DFT results

Task: estimate the r2SCAN result for Y8Rh3Pt2 [Cmmm].
Answer: interband ε<sub>2</sub> at 0.5 eV 52, interband ε<sub>2</sub> at 0.75 eV 23, interband ε<sub>2</sub> at 1 eV 23, interband ε<sub>2</sub> at 1.25 eV 22, interband ε<sub>2</sub> at 1.5 eV 20 and interband ε<sub>2</sub> at 2 eV 14

Task: estimate the r2SCAN+U shifted to the HSE06 gap result for MgVF5 [C2/c].
Answer: n<sub>∞</sub> 1.47, ε<sub>∞</sub> 2.16, refractive index at a wavelength of 589 nm 1.48, long-wavelength refractive-index anisotropy 0.056, birefringence at 589 nm 0.060 and ν<sub>d</sub> 67

Task: estimate the r2SCAN+U+rVV10 result for FrTiCl3 [C2/m].
Answer: electron effective mass m* 15.00 m_e

Q: What does r2SCAN give for IrPtRhTa [No. 47]?
A: The 11 component of the elastic stiffness tensor in Voigt notation is 478 GPa, the 12 component of the elastic stiffness tensor in Voigt notation is 231 GPa, the 13 component of the elastic stiffness tensor in Voigt notation is 225 GPa, the 22 component of the elastic stiffness tensor in Voigt notation is 481 GPa, the 23 component of the elastic stiffness tensor in Voigt notation is 217 GPa and the 33 component of the elastic stiffness tensor in Voigt notation is 478 GPa.

Task: estimate the r2SCAN result for NiRu<sub>2</sub>Zr<sub>3</sub> [No. 123].
Answer: DOS(E<sub>F</sub>) 0.38 per eV per atom

Q: What does r2SCAN+rVV10 give for Tl2HCl3 [P-1]?
A: The electron effective mass m<sub>e</sub>* (5° off the b-axis) is 0.43 m_e, the m<sub>e</sub>* (29° from [101]) is 0.55 m_e and the m<sub>e</sub>* (12° from [10−1]) is 1.3 m_e.

Task: estimate the r2SCAN+rVV10 result for La8As4PS3 [R-3m].
Answer: 11 component of the elastic stiffness tensor in Voigt notation 136 GPa, 12 component of the elastic stiffness tensor in Voigt notation 41.7 GPa, 13 component of the elastic stiffness tensor in Voigt notation 57.2 GPa, 33 component of the elastic stiffness tensor in Voigt notation 117 GPa, 44 component of the elastic stiffness tensor in Voigt notation 63.2 GPa and 14 component of the elastic stiffness tensor in Voigt notation -22.3 GPa

Q: What does r2SCAN give for PdTlY [No. 189]?
A: The Y-site V<sub>zz</sub> is 2.28 ×10²¹ V/m², the η<sub>Q</sub>(Y) is 0.19, the Tl-site V<sub>zz</sub> is -18.9 ×10²¹ V/m² and the η<sub>Q</sub>(Tl) is 0.33.

Task: estimate the r2SCAN result for SrYF5 [P4/mmm].
Answer: average atomic basin volume of strontium from Bader analysis 15.9 Å3, average atomic basin volume of yttrium from Bader analysis 11.6 Å3 and average atomic basin volume of fluorine from Bader analysis 12.7 Å3

Q: What does r2SCAN give for BPd<sub>4</sub>Sr [No. 191] (remark: metallic, and in good metals electrons carry most of the heat)?
A: The ratio of bulk to shear moduli (K/G) is 2.56, the speed of sound (longitudinal) is 4.66 km s⁻¹, the shear sound velocity is 2.36 km s⁻¹, the average speed of sound is 2.65 km s⁻¹, the Debye temp. is 309 K and the κ<sub>L</sub>,min is 0.80 W/mK.

Task: estimate the r2SCAN result for CeLi<sub>2</sub>MgSe<sub>4</sub> [No. 10].
Answer: shortest Li–Se bond length 2.76 Å, shortest Mg–Se bond length 2.78 Å and shortest Ce–Se bond length 2.80 Å

Task: estimate the r2SCAN result for Al<sub>2</sub>BaNi<sub>2</sub> [No. 129].
Answer: interband ε<sub>2</sub> at 0.5 eV 71, interband ε<sub>2</sub> at 0.75 eV 42, interband ε<sub>2</sub> at 1 eV 33, interband ε<sub>2</sub> at 1.25 eV 22, interband ε<sub>2</sub> at 1.5 eV 16 and interband ε<sub>2</sub> at 2 eV 13

Task: estimate the r2SCAN result for CS<sub>3</sub>Sc<sub>8</sub>Te<sub>3</sub> [No. 166].
Answer: computed band gap including spin-orbit coupling 0.00 eV

Q: What does r2SCAN give for Mg2Co3Sn [R-3m]?
A: The real relative permittivity (n² − k²) at 633 nm is -3.4 and the imaginary part of the relative permittivity at 633 nm is 20.

Task: estimate the r2SCAN result for Mg<sub>4</sub>O<sub>5</sub>Zn [No. 12].
Answer: 46 component of the elastic stiffness tensor in Voigt notation 20.3 GPa

Q: What does r2SCAN give for mercury (Hg) [No. 65]?
A: The absorption cross section per particle volume (C<sub>abs</sub>/V) for a small sphere immersed in water, 400 to 700 nm is 10 μm²/μm³ and the absorption cross section per particle volume (C<sub>abs</sub>/V) for a small sphere immersed in water, 700 to 1350 nm is 12 μm²/μm³.

Task: estimate the r2SCAN result for Mg<sub>5</sub>Sc<sub>2</sub>Zn [No. 38].
Answer: density 2.69 g/cm³

Task: estimate the r2SCAN result for MnSe<sub>4</sub>Zn<sub>3</sub> [No. 215].
Answer: enthalpy of formation -0.75 eV atom⁻¹

Task: estimate the r2SCAN shifted to the HSE06 gap result for gadolinium oxyhydride (GdHO) [No. 216].
Answer: absorption threshold for vertical transitions at α = 10 μm⁻¹ 5.01 eV, direct absorption coefficient at 589 nm 0.00 per μm and theoretical maximum power conversion efficiency of a 0.5 μm thick solar cell from direct absorption 0.0 %

Task: estimate the r2SCAN result for Sn13O10F6 [C2/c].
Answer: average partial charge on tin by Bader partitioning 1.40 e, average partial charge on oxygen by Bader partitioning -1.33 e and average partial charge on fluorine by Bader partitioning -0.82 e

Task: estimate the r2SCAN result for Fe2P-type FeMnP.
Answer: shortest Fe–P bond length 2.25 Å and shortest Mn–P bond length 2.45 Å

Task: estimate the r2SCAN result for Sc2MgAg2 [P4/mbm].
Answer: free-carrier plasma frequency 3.79 eV, v<sub>F</sub>,rms 3.24 ×10⁵ m/s, ρλ 12.6 ×10⁻¹⁶ Ω m², ω<sub>p</sub>,min 3.28 eV, maximum plasma frequency 4.65 eV and product of resistivity and electron mean free path along the most favourable axis 8.79 ×10⁻¹⁶ Ω m²

Q: What does r2SCAN+rVV10 give for AuBr<sub>6</sub>Cu<sub>2</sub>Rb<sub>2</sub> [No. 12]?
A: The bare conduction-electron plasma energy E<sub>p</sub> is 1.55 eV, the smallest principal value of unscreened ħω_p is 0.11 eV, the lowest plasmon energy ħω_pl is 20.94 eV, the interband absorption onset energy is 0.55 eV, the total solar absorptance of an opaque surface is 84 % and the visible light transmission (VLT) through a 10 nm film is 85 %.

Task: estimate the r2SCAN result for olivine-type GeMg<sub>2</sub>Se<sub>4</sub>.
Answer: ratio of bulk to shear moduli (K/G) 1.88, speed of sound (longitudinal) 4.35 km s⁻¹, shear sound velocity 2.43 km s⁻¹, average speed of sound 2.71 km s⁻¹, Debye temp. 279 K and κ<sub>L</sub>,min 0.62 W/mK

Q: What does r2SCAN give for Ga<sub>2</sub>MgZn<sub>4</sub> [No. 2]?
A: The magnitude of C<sub>Q</sub>(Ga) is 29.5 MHz and the highest Ga NQR frequency is 15.0 MHz.

Q: What does r2SCAN+SOC give for ZIS (ZnIn<sub>2</sub>S<sub>4</sub>) [No. 160]?
A: The valence-band spin splitting is 0.00 meV and the conduction-band spin splitting is 0.00 meV.

Task: estimate the r2SCAN result for LaEuIr2B2N2 [P4mm].
Answer: interband ε<sub>2</sub> at 3 eV 8.4 and interband ε<sub>2</sub> at 5 eV 7.3

Q: What does r2SCAN give for In<sub>5</sub>IrYb [No. 123]?
A: The Yb 5d electron count per atom (filled states) is 2.3, the barycentre of the filled part of the Yb 5d band referenced to the Fermi energy is -3.15 eV, the Yb 4f electron count per atom (filled states) is 13.7, the barycentre of the filled part of the Yb 4f band referenced to the Fermi energy is -0.51 eV, the Ir 5d electron count per atom (filled states) is 8.2 and the barycentre of the filled part of the Ir 5d band referenced to the Fermi energy is -2.61 eV.

Task: estimate the r2SCAN result for Ba4NiOs2O12 [R-3m].
Answer: mean Ni spin magnetic moment including the spin polarization it induces 2.01 μ_B and mean Os spin magnetic moment including the spin polarization it induces 0.98 μ_B

Task: estimate the r2SCAN result for V2Sb [I4/mmm].
Answer: net magnetic moment μ 0.00 Bohr magnetons per atom

Task: estimate the r2SCAN result for Ge<sub>4</sub>La<sub>2</sub>MgPt<sub>3</sub> [No. 115].
Answer: reflectance (λ = 450 nm) 43 %, reflectance (λ = 550 nm) 44 %, reflectance (λ = 633 nm) 43 % and reflectance (λ = 650 nm) 44 %

Task: estimate the r2SCAN result for CmTaO<sub>4</sub> [No. 15].
Answer: total moment μ<sub>tot</sub> 0.00 μB per formula unit